When I3Li6N [#87] is calculated with PBEsol+D3(BJ), the directional harmonic mean hole mass ⟨1/mh*⟩⁻¹ is 1.167 m_e.